* Fe$_5$Al$_3$ (Cmmm, #65): HISS net magnetization 1.55 Bohr magnetons per atom
* La$_3$CuO$_6$(110) surface (P2/m, #10), 9.5 Å thick film: HSE06 hybrid DFT E$_{vac}$ − E$_{VBM}$ 6.05 eV